{"compound": "tetragonal hafnium tungsten silicide (Hf2WSi2)", "space_group": "P4/mbm, tetragonal", "method": "r²SCAN", "optical reflectivity R at 450 nm [%]": 48, "optical reflectivity R at 550 nm [%]": 49, "optical reflectivity R at 633 nm [%]": 51, "optical reflectivity R at 650 nm [%]": 52}
{"compound": "Y2Au4InAl3", "space_group": "P-4m2", "method": "r²SCAN", "optical reflectivity R at 450 nm [%]": 46, "optical reflectivity R at 550 nm [%]": 43, "optical reflectivity R at 633 nm [%]": 56, "optical reflectivity R at 650 nm [%]": 59}